H2LaNPd (#123) by r2SCAN meta-GGA -> density 7.46 g/cm³, energy above competing phases 100 meV/atom, cohesive energy 4.17 eV/atom, states at Fermi level 0.18 per eV per atom
CoPt2 (#12) by r2SCAN meta-GGA -> density 17.59 g/cm³, energy above competing phases 60 meV/atom, cohesive energy 5.46 eV/atom, states at Fermi level 0.75 per eV per atom
Ga2Li6S12WZn3 (#16) by r2SCAN meta-GGA -> density 3.21 g/cm³, energy above competing phases 52 meV/atom, cohesive energy 3.71 eV/atom
BaHfSe2 (P63/mmc) by r2SCAN+rVV10 -> density 7.81 g/cm³, energy above competing phases 340 meV/atom, cohesive energy 5.13 eV/atom, states at Fermi level 0.74 per eV per atom
Mg2Hf3N (R3m) by r2SCAN meta-GGA -> density 8.68 g/cm³, energy above competing phases 89 meV/atom, cohesive energy 5.16 eV/atom, states at Fermi level 0.74 per eV per atom
Hg4Hf5N4 (R-3m) by r2SCAN meta-GGA -> density 13.70 g/cm³, energy above competing phases 177 meV/atom, cohesive energy 5.10 eV/atom, states at Fermi level 0.28 per eV per atom
hexagonal SrNiO3 (P63/mmc) by r2SCAN+U -> density 5.44 g/cm³
Mn4NiSb4 (#194) by r2SCAN meta-GGA -> density 7.18 g/cm³, energy above competing phases 93 meV/atom, cohesive energy 3.27 eV/atom, states at Fermi level 0.47 per eV per atom
SrAl2C2 (P-3m1) by r2SCAN meta-GGA -> density 3.90 g/cm³, energy above competing phases -4 meV/atom, cohesive energy 5.07 eV/atom
FMoN7O24Sr16Ta7 (#6) by r2SCAN meta-GGA -> density 6.54 g/cm³, energy above competing phases 67 meV/atom, cohesive energy 6.20 eV/atom
N8Sc4WY2 (#8) by r2SCAN meta-GGA -> density 5.63 g/cm³, cohesive energy 6.42 eV/atom
NaPd6Zr (#139) by r2SCAN meta-GGA -> density 9.85 g/cm³, cohesive energy 4.37 eV/atom, states at Fermi level 0.829 per eV per atom
Bi2MgO6 (I4/m) by r2SCAN meta-GGA -> density 6.26 g/cm³, energy above competing phases 98 meV/atom, cohesive energy 3.89 eV/atom
KCr20S32 (P2/m) by r2SCAN meta-GGA -> density 3.40 g/cm³, energy above competing phases 25 meV/atom, cohesive energy 4.13 eV/atom, states at Fermi level 0.22 per eV per atom
strontium disulfate (#205) by r2SCAN meta-GGA -> density 2.24 g/cm³, energy above competing phases 73 meV/atom, cohesive energy 4.62 eV/atom
hafnium tritelluride (#11) by vdW-DF-cx -> density 8.32 g/cm³, energy above competing phases -15 meV/atom, states at Fermi level 0.33 per eV per atom
AuCa (#63) by r2SCAN meta-GGA -> density 7.81 g/cm³, energy above competing phases -43 meV/atom, cohesive energy 3.60 eV/atom, states at Fermi level 0.63 per eV per atom
GaIrO4 (#65) by r2SCAN meta-GGA -> density 8.69 g/cm³, energy above competing phases 20 meV/atom, cohesive energy 4.88 eV/atom, states at Fermi level 0.02 per eV per atom
B3CoTi (#63) by r2SCAN meta-GGA -> density 5.66 g/cm³, cohesive energy 6.35 eV/atom, states at Fermi level 0.177 per eV per atom
HfMoSi2N5 (R3m) by r2SCAN meta-GGA -> density 6.88 g/cm³, energy above competing phases 219 meV/atom, cohesive energy 6.10 eV/atom, states at Fermi level 0.21 per eV per atom
Ba3KO10Sn2Ta (#107) by r2SCAN meta-GGA -> density 6.86 g/cm³, energy above competing phases 30 meV/atom, cohesive energy 5.58 eV/atom
CoGaH2Th (#194) by DFT (PBEsol) -> density 9.81 g/cm³, states at Fermi level 0.90 per eV per atom
GaO3Ti4 (#164) by r2SCAN meta-GGA -> density 4.94 g/cm³, cohesive energy 5.70 eV/atom, states at Fermi level 0.374 per eV per atom
Ni3Ti2 (#63) by r2SCAN meta-GGA -> density 7.16 g/cm³, energy above competing phases 15 meV/atom, cohesive energy 5.06 eV/atom, states at Fermi level 0.66 per eV per atom